DFT results

When K2ZrS3 (Cmc21) is calculated with PBEsol's bands and phonons, by Fröhlich's formula, the Fröhlich coupling α of the more strongly coupled carrier is 3.6.